Computed values

At the LAK on r2SCAN geometries level, an O atom (bonded to 2 Ga and 1 Zn; 3.11 Å from the defect) at an O vacancy holding one H (charge +1; as H on metal; the missing O was bonded to 2 In and 2 Zn; nearest metals Zn at 1.8 Å, Zn at 1.8 Å, In at 2.6 Å, In at 2.7 Å and Ga at 2.8 Å) in a-InGaZnO$_{4}$ (cooling rate 270 K/ps) (remark: such values missed their lab check; a learned potential made the glass) shows a C_Q (e²qQ/h) of ¹⁷O of 4.14 MHz. At the r²SCAN level, an O atom (bonded to 3 Ga; 3.59 Å from the defect) at an O vacancy (charge 0; the missing O was bonded to 2 Ga and 1 Zn; nearest metals Ga at 1.6 Å, Ga at 1.8 Å, Zn at 2.5 Å, Ga at 3.0 Å and Ga at 3.3 Å) in gallium zinc oxide (amorphous, 5 Ga per 1 Zn) (remark: such values missed their lab check; a learned potential made the glass) shows a C_Q (e²qQ/h) of ¹⁷O of 6.15 MHz and an asymmetry η$_{Q}$ of the quadrupole coupling tensor of 0.37. At the LAK on r2SCAN geometries level, an O atom (bonded to 1 In, 1 Ga and 1 Zn; 2.87 Å from the defect) at an O vacancy holding one H (charge +1; as H on metal; the missing O was bonded to 2 In, 1 Ga and 1 Zn; nearest metals In at 2.1 Å, In at 2.2 Å, Ga at 2.2 Å, Zn at 2.6 Å and Zn at 3.6 Å) in amorphous In-Ga-Zn oxide (In:Ga:Zn = 1:3:2) (remark: such values missed their lab check; a learned potential made the glass) shows a C_Q (e²qQ/h) of ¹⁷O of 4.16 MHz. According to r2SCAN with semicore states, an O atom (bonded to 1 In and 2 Ga at 1.79 to 2.06 Å) in amorphous In-Ga oxide (In:Ga = 1:1) (defect-free, quenched sample 2) (remark: such values missed their lab check; a learned potential made the glass) has a C_Q (e²qQ/h) of ¹⁷O of 4.92 MHz. According to r²SCAN, an O atom (bonded to 4 In; 3.86 Å from the defect) at interstitial H (charge -1; as a hydroxyl; nearest metals In at 2.6 Å, In at 2.6 Å, In at 2.8 Å, In at 2.9 Å and In at 3.0 Å) in glassy In$_{2}$O$_{3}$ (remark: such values missed their lab check; a learned potential made the glass; it may ionize in a larger cell; metals trap two of the electrons, and in HSE06 such forms are almost never as stable as charge +1; includes a lasting rearrangement of the glass; the sign means little, as η is near 1) has a C_Q (e²qQ/h) of ¹⁷O of -1.94 MHz and an asymmetry η$_{Q}$ of the quadrupole coupling tensor of 0.96. At the HSE06 on r2SCAN geometries level, an O atom (bonded to 1 In and 3 Zn at 1.95 to 2.14 Å) in indium zinc oxide (amorphous, 1 In per 3 Zn) (quenched structure 2, no defects) (remark: such values missed their lab check; a learned potential made the glass; the sign means little, as η is near 1) shows a C_Q (e²qQ/h) of ¹⁷O of -2.09 MHz. According to r²SCAN, an O atom (bonded to 1 In, 1 Ga and 2 Zn at 1.94 to 2.19 Å) in amorphous In-Ga-Zn oxide (In:Ga:Zn = 3:1:2) (defect-free, quenched sample 2) (remark: such values missed their lab check; a learned potential made the glass) has a C_Q (e²qQ/h) of ¹⁷O of -3.57 MHz and an asymmetry η$_{Q}$ of the quadrupole coupling tensor of 0.29. At the LAK on r2SCAN geometries level, an O atom (bonded to 4 In; 3.20 Å from the defect) at interstitial H (charge -1; as H on metal; nearest metals In at 1.8 Å, In at 2.1 Å, In at 2.9 Å, In at 2.9 Å and In at 3.2 Å) in amorphous oxide with a metal composition of In:Ga:Zn = 10:1:1 (remark: such values missed their lab check; a learned potential made the glass; usually not the lowest form at this charge) shows a C_Q (e²qQ/h) of ¹⁷O of 2.03 MHz. According to r2SCAN with semicore states, an O atom (bonded to 1 In, 2 Ga and 1 Zn at 1.91 to 2.24 Å) in amorphous oxide with a metal composition of In:Ga:Zn = 1:2:1 (quenched structure 3, no defects) (remark: such values missed their lab check; a learned potential made the glass) has a C_Q (e²qQ/h) of ¹⁷O of -2.91 MHz. At the r2SCAN with semicore states level, an O atom (bonded to 2 In and 1 Ga at 1.99 to 2.12 Å) in amorphous oxide with a metal composition of In:Ga:Zn = 4:1:1 (quenched structure 1, no defects) (remark: such values missed their lab check; a learned potential made the glass) shows a C_Q (e²qQ/h) of ¹⁷O of 3.94 MHz. At the LAK on r2SCAN geometries level, an O atom (bonded to 1 Ga and 2 Zn; 3.30 Å from the defect) at an O vacancy (charge 0; the missing O was bonded to 2 Ga and 1 Zn; nearest metals Ga at 1.5 Å, Ga at 1.8 Å, Ga at 3.2 Å, Zn at 3.3 Å and Zn at 3.4 Å) in amorphous oxide with a metal composition of In:Ga:Zn = 1:1:2 (remark: such values missed their lab check; a learned potential made the glass; includes a lasting rearrangement of the glass) shows a C_Q (e²qQ/h) of ¹⁷O of 5.61 MHz. According to LAK on r2SCAN geometries, an O atom (bonded to 4 In; 3.70 Å from the defect) at an O vacancy (charge +2; the missing O was bonded to 3 In and 1 Ga; nearest metals Ga at 2.1 Å, In at 2.4 Å, In at 2.6 Å, Ga at 3.2 Å and In at 3.3 Å) in indium gallium oxide (amorphous, 2 In per 1 Ga) (remark: such values missed their lab check; a learned potential made the glass) has a C_Q (e²qQ/h) of ¹⁷O of 2.68 MHz. At the r²SCAN level, an O atom (bonded to 3 Ga at 1.85 to 1.90 Å) (the lower in coupling of 2 such) in amorphous oxide with a metal composition of In:Ga:Zn = 2:3:1 (quenched structure 1, no defects) (remark: such values missed their lab check; a learned potential made the glass) shows a C_Q (e²qQ/h) of ¹⁷O of 5.32 MHz and an asymmetry η$_{Q}$ of the quadrupole coupling tensor of 0.32. At the r²SCAN level, an O atom (bonded to 1 In, 1 Ga and 1 Zn; 3.42 Å from the defect) at interstitial H (charge +1; as a hydroxyl; nearest metals Zn at 2.3 Å, Zn at 2.6 Å, Zn at 2.7 Å, In at 2.8 Å and In at 2.8 Å) in amorphous oxide with a metal composition of In:Ga:Zn = 4:2:3 (remark: such values missed their lab check; a learned potential made the glass) shows a C_Q (e²qQ/h) of ¹⁷O of 5.00 MHz and an asymmetry η$_{Q}$ of the quadrupole coupling tensor of 0.72. At the LAK on r2SCAN geometries level, an O atom (bonded to 1 In and 2 Ga; 3.15 Å from the defect) at an O vacancy holding two H (charge 0; as two H on metals; the missing O was bonded to 1 In and 2 Ga; nearest metals Ga at 1.9 Å, In at 2.4 Å, In at 3.1 Å, Ga at 3.3 Å and Ga at 3.4 Å) in indium gallium oxide (amorphous, 1 In per 2 Ga) (remark: such values missed their lab check; a learned potential made the glass; includes a lasting rearrangement of the glass) shows a C_Q (e²qQ/h) of ¹⁷O of -4.28 MHz. At the HSE06 on r2SCAN geometries level, an O atom (bonded to 1 In, 1 Ga and 1 Zn; 3.72 Å from the defect) at an O vacancy holding one H (charge -1; as H on metal; the missing O was bonded to 2 In and 1 Zn; nearest metals In at 1.6 Å, In at 2.1 Å, In at 2.2 Å, Zn at 2.6 Å and Zn at 3.1 Å) in amorphous oxide with a metal composition of In:Ga:Zn = 3:1:1 (remark: such values missed their lab check; a learned potential made the glass; it may ionize in a larger cell; metals trap two of the electrons, and in HSE06 such forms are almost never as stable as charge +1) shows a C_Q (e²qQ/h) of ¹⁷O of 4.30 MHz. At the r2SCAN with semicore states level, an O atom (bonded to 1 Ga and 3 Zn at 1.87 to 2.17 Å) in gallium zinc oxide (amorphous, 1 Ga per 2 Zn) (quenched structure 1, no defects) (remark: such values missed their lab check; a learned potential made the glass) shows a C_Q (e²qQ/h) of ¹⁷O of 2.05 MHz. According to LAK on r2SCAN geometries, an O atom (bonded to 4 In; 2.70 Å from the defect) at interstitial H (charge -1; as H on metal; nearest metals In at 1.8 Å, In at 1.9 Å, Zn at 2.9 Å, In at 3.0 Å and Zn at 3.4 Å) in amorphous In-Zn oxide (In:Zn = 2:1) (remark: such values missed their lab check; a learned potential made the glass; usually not the lowest form at this charge) has a C_Q (e²qQ/h) of ¹⁷O of 0.43 MHz. At the r²SCAN level, an O atom (bonded to 1 In, 1 Ga and 1 Zn; 3.29 Å from the defect) at interstitial H (charge -1; as a hydroxyl; nearest metals Ga at 2.4 Å, Zn at 2.5 Å, Zn at 2.5 Å, In at 2.5 Å and Zn at 2.6 Å) in amorphous oxide with a metal composition of In:Ga:Zn = 2:1:3 (remark: such values missed their lab check; a learned potential made the glass; it may ionize in a larger cell; metals trap two of the electrons, and in HSE06 such forms are almost never as stable as charge +1; includes a lasting rearrangement of the glass) shows a C_Q (e²qQ/h) of ¹⁷O of 4.14 MHz and an asymmetry η$_{Q}$ of the quadrupole coupling tensor of 0.66. According to r²SCAN, an O atom (bonded to 2 In, 1 Ga and 1 Zn; 3.92 Å from the defect) at interstitial H (charge -1; as H on metal; nearest metals Zn at 1.8 Å, In at 1.8 Å, Zn at 3.0 Å, Ga at 3.0 Å and In at 3.0 Å) in amorphous oxide with a metal composition of In:Ga:Zn = 2:1:2 (remark: such values missed their lab check; a learned potential made the glass; usually not the lowest form at this charge; includes a lasting rearrangement of the glass; the sign means little, as η is near 1) has a C_Q (e²qQ/h) of ¹⁷O of -2.62 MHz and an asymmetry η$_{Q}$ of the quadrupole coupling tensor of 0.93. According to r²SCAN, an O atom (bonded to 3 In and 1 Ga; 2.91 Å from the defect) (the higher in coupling of 2 such) at an O vacancy holding one H (charge +1; as H on metal; the missing O was bonded to 3 In and 1 Ga; nearest metals In at 2.0 Å, In at 2.2 Å, In at 2.3 Å, Ga at 2.9 Å and In at 3.7 Å) in indium gallium oxide (amorphous, 3 In per 1 Ga) (remark: such values missed their lab check; a learned potential made the glass; the sign means little, as η is near 1) has a C_Q (e²qQ/h) of ¹⁷O of 2.86 MHz and an asymmetry η$_{Q}$ of the quadrupole coupling tensor of 0.98. According to r²SCAN, an O atom (bonded to 2 Ga and 2 Zn at 1.86 to 2.11 Å) in amorphous Ga-Zn oxide (Ga:Zn = 2:1) (defect-free, quenched sample 2) (remark: such values missed their lab check; a learned potential made the glass) has a C_Q (e²qQ/h) of ¹⁷O of 3.51 MHz and an asymmetry η$_{Q}$ of the quadrupole coupling tensor of 0.43. According to HSE06 on r2SCAN geometries, an O atom (bonded to 3 In and 1 Zn; 3.14 Å from the defect) at an O vacancy (charge +2; the missing O was bonded to 4 In and 1 Zn; nearest metals Zn at 2.2 Å, In at 2.5 Å, In at 2.6 Å, In at 2.7 Å and In at 2.8 Å) in indium zinc oxide (amorphous, 5 In per 1 Zn) (remark: such values missed their lab check; a learned potential made the glass) has a C_Q (e²qQ/h) of ¹⁷O of 2.97 MHz. According to HSE06 on r2SCAN geometries, an O atom (bonded to 4 Ga at 1.82 to 2.28 Å) in amorphous Ga2O3 (defect-free, quenched sample 2) (remark: such values missed their lab check; a learned potential made the glass) has a C_Q (e²qQ/h) of ¹⁷O of 2.72 MHz.